Calculated properties

WC gives potassium hexafluoroarsenate(11-20) surface [R-3m, #166] (15.0 Å film) an ionization potential of 9.5 eV.